First-principles data

| crystal | system | functional | remark | Mg solution energy with rocksalt MgO as source and monoclinic HfO2 as sink [eV per Mg] | Δ(E_vac,near − E_vac,far) on doping (faces near to and far from the dopants) [eV] |
|---|---|---|---|---|---|
| M-phase (P21/c) HfO2 (-111) film with 6 layers of metal ions and vacuum on both sides | 1 substitutional Mg (Hf site, second cation layer) and 1 V_O per 44 Å² supercell, clean slab | LDA on r²SCAN+rVV10 geometries | not checked against measurements; includes a move of the O vacancy to the surface | 1.361 | -0.70 |